First-principles data

formula & system & method & remark & result \\
\hline
SiO2 on Si0.75Ge0.25(110) strained to Si & Si dangling bond (backed by three Si, a centre of the Pb family) near the interface, 0.9 Å into the Si0.75Ge0.25 from interface 1, total charge 0, reaction: Si• + HF → Si-F + H & RPBE & one path at one site in one model; the released atom ends up bonded, not free; not checked against measurements & energy barrier from the initial state to the transition state 0.91 eV; E_a,rev 1.10 eV; energy of reaction (final minus initial state) -0.19 eV \\
regular network Al-O bond near the interface of a-InGaZn4O7 with an a-Al2O3 overlayer & 2.9 Å into the amorphous Al2O3 from interface 1, total charge 0, reaction: Al-O + H2 → Al-H + H-O & HSE06 & one path at one site in one model; the reactants have a lower arrangement; not checked against measurements & energy barrier from the initial state to the transition state 0.10 eV; energy of reaction (final minus initial state) -0.09 eV \\
Si• with Ge, O and Si back bonds near the interface of HfO2/SiO2 on Si0.5Ge0.5(001) coherently strained to Si & 0.4 Å into the Si0.5Ge0.5 from interface 4, the lower (001) face of Si0.5Ge0.5 against SiO2, total charge +1, reaction: Si-H + H in a bond of the channel → bare Si + H2 & r2SCAN & one path at one site in one model; the same calculation in HSE06 missed its lab check & energy barrier from the initial state to the transition state 1.19 eV; E_a,rev 0.92 eV; energy of reaction (final minus initial state) 0.27 eV \\
near-interface N dangling bond back-bonded to two Si for Si3N4 on Si(001) & 1.6 Å into the amorphous Si3N4 from interface 1, total charge 0, reaction: N• + H2 → N-H + H & LC-ωPBE & one path at one site in one model; the dangling bond's spin starts on another atom; the bonds that change differ from those named; not checked against measurements & energy barrier from the initial state to the transition state 1.44 eV; E_a,rev 1.19 eV; energy of reaction (final minus initial state) 0.25 eV \\
N vacancy near the interface of Si3N4 on the polar faces of Al0.25Ga0.75N & 1.5 Å into the amorphous Si3N4 from interface 1, the metal face, (0001), of Al0.25Ga0.75N against Si3N4, total charge +2, reaction: H in the N vacancy → the vacancy + H on a nearby anion & HSE06 & one path at one site in one model; not checked against measurements & energy barrier from the initial state to the transition state 1.53 eV; E_a,rev 2.40 eV; energy of reaction (final minus initial state) -0.87 eV \\
a C dangling bond (backed by three Si) near the interface of SiO2 on the polar faces of 4H-SiC & 0.8 Å into the 4H-SiC from interface 2, the C face, (000-1), of 4H-SiC against SiO2, total charge 0, reaction: C-H + H2O → C-OH + H2 & HISS & one path at one site in one model; an end point may not be fully relaxed; more than one step, with one saddle converged; not checked against measurements & energy barrier from the initial state to the transition state 4.67 eV \\
SiO2 on a Si(110) substrate & Si dangling bond (backed by three Si, a centre of the Pb family) near the interface, 0.7 Å into the Si from interface 2, total charge 0, reaction: Si• + H2 → Si-H + H & LC-ωPBE & one path at one site in one model; the bonds that change differ from those named; the released atom ends up bonded, not free; the same calculation in HSE06 missed its lab check & energy barrier from the initial state to the transition state 1.06 eV; E_a,rev 0.53 eV; energy of reaction (final minus initial state) 0.53 eV \\
near-interface N dangling bond with three Ga back bonds for SiO2 on polar-oriented GaN & 0.8 Å into the GaN from interface 2, the N face, (000-1), of GaN against SiO2, total charge 0, reaction: N• + H2 → N-H + H & r2SCAN+rVV10 & one path at one site in one model; a higher saddle may be missing; not checked against measurements & energy barrier from the initial state to the transition state 0.60 eV; E_a,rev 0.95 eV \\
regular germanium-germanium bond close to the Ge(001)/nitrided GeO2 interface & 1.1 Å into the Ge from interface 2, total charge 0, reaction: among the atoms of Ge-Ge + H2O, a step that breaks Ge-Ge and O-H and forms Ge-H and Ge-H & r2SCAN & one path at one site in one model; a more direct path may be much lower; not checked against measurements & energy barrier from the initial state to the transition state 2.10 eV; E_a,rev 1.18 eV \\
an O vacancy near the interface of HfO2/SiO2 on Si(001) & 1.1 Å into the amorphous HfO2 from interface 2, the first interface of SiO2 with HfO2, total charge 0, reaction: the O vacancy + H2 → 2 H on its cations & HISS & one path at one site in one model; the start was held apart, and is no minimum; the H2 is bound to the site; a doubtful saddle; no saddle lies above both ends; not checked against measurements & energy barrier from the initial state to the transition state 0.00 eV \\
an O vacancy near the interface of Si4O5N2 on Si(001) & 0.3 Å into the amorphous Si4O5N2 from interface 1, total charge 0, reaction: Si-Si + HCl → Si-Cl + H-Si & r2SCAN+rVV10 & one path at one site in one model; not checked against measurements & energy barrier from the initial state to the transition state 1.60 eV; E_a,rev 1.52 eV; energy of reaction (final minus initial state) 0.08 eV \\
regular network Ga-O bond near the interface of a-InGaZnO4 with an a-HfO2 overlayer & 1.4 Å into the amorphous InGaZnO4 from interface 1, total charge 0, reaction: among the atoms of Ga-O + H2, a step that breaks Ga-H, Ga-H and O-H and forms Ga-H, Ga-H and O-H & HSE06 & one path at one site in one model; a more direct path may be much lower; not checked against measurements & energy barrier from the initial state to the transition state 0.91 eV; E_a,rev 1.32 eV \\
near-interface N dangling bond with mixed back bonds (two Si, one Ga) for Si3N4 on polar-oriented GaN & 1.3 Å into the amorphous Si3N4 from interface 1, the Ga face, (0001), of GaN against Si3N4, total charge 0, reaction: N-H + H′2 → N-H′ + HH′ & r2SCAN & one path at one site in one model; an end point may not be fully relaxed; more than one step, with one saddle converged; not checked against measurements & energy barrier from the initial state to the transition state 1.16 eV \\
a Si dangling bond (backed by two Ge and one O) near the interface of HfO2/SiO2 on Si0.75Ge0.25(001) strained to Si & 0.4 Å into the Si0.75Ge0.25 from interface 4, the lower (001) face of Si0.75Ge0.25 against SiO2, total charge 0, reaction: Si-H → bare Si + H in a nearby bond & RPBE & one path at one site in one model; the bonds that change differ from those named; the same calculation in HSE06 missed its lab check & energy barrier from the initial state to the transition state 2.58 eV; E_a,rev 1.07 eV; energy of reaction (final minus initial state) 1.51 eV \\
a regular Zn-O bond near the interface of amorphous Al2O3 on amorphous In3GaZn2O8 & 0.6 Å into the amorphous In3GaZn2O8 from interface 2, total charge 0, reaction: Zn-O + H2 → Zn-H + H-O & HSE06 & one path at one site in one model; may include a change elsewhere in the stack; the reactants have a lower arrangement; not checked against measurements & energy barrier from the initial state to the transition state 0.19 eV; energy of reaction (final minus initial state) -0.98 eV \\
vacant O site near the boundary between non-crystalline SiO2 and non-crystalline InGaZnO4 & 2.2 Å into the amorphous InGaZnO4 from interface 1, total charge +2, reaction: H in the O vacancy + H on a nearby anion → the vacancy + H2 & r2SCAN & one path at one site in one model; not checked against measurements & energy barrier from the initial state to the transition state 1.16 eV; E_a,rev 0.40 eV; energy of reaction (final minus initial state) 0.76 eV \\